[DFT-r2SCAN] BCFeZr (space group P4/nmm): mean interband ε2 from 800 to 2500 nm = 41
[DFT-r2SCAN] Y4SiAs2S (space group P2/m): mean interband ε2 from 800 to 2500 nm = 14
[DFT-r2SCAN] MoSbSn (space group Fddd): mean interband ε2 from 800 to 2500 nm = 28
[DFT-r2SCAN] B2CCe (space group R-3m): mean interband ε2 from 800 to 2500 nm = 26
[DFT-r2SCAN] LaNiSn (space group Pnma): mean interband ε2 from 800 to 2500 nm = 24
[DFT-r2SCAN] Cu2In2Pd2TiZr (space group P-4m2): mean interband ε2 from 800 to 2500 nm = 30
[DFT-r2SCAN] AlSiY (space group Cmcm): mean interband ε2 from 800 to 2500 nm = 24
[r2SCAN+rVV10] AlGeTe3 (space group Cmc21): mean interband ε2 from 800 to 2500 nm = 9.1
[DFT-r2SCAN] As2GeSc6Te3 (space group C2/m): mean interband ε2 from 800 to 2500 nm = 4.9
[DFT-r2SCAN] In3Pd4Ti (space group P4/mmm): mean interband ε2 from 800 to 2500 nm = 26
[DFT-r2SCAN] AgRh4Sc5 (space group P4/mmm): mean interband ε2 from 800 to 2500 nm = 40
[DFT-r2SCAN] GaSiSrZn2 (space group Imm2): mean interband ε2 from 800 to 2500 nm = 17
[DFT-r2SCAN] CrMoRh2 (space group I4/mmm): mean interband ε2 from 800 to 2500 nm = 54
[DFT-r2SCAN] Ca7N2Sb3 (space group Cmmm): mean interband ε2 from 800 to 2500 nm = 4.4
[DFT-r2SCAN] AlC2InTi4 (space group P-6m2): mean interband ε2 from 800 to 2500 nm = 24
[DFT-r2SCAN] Pd4CuIn (space group C2/m): mean interband ε2 from 800 to 2500 nm = 24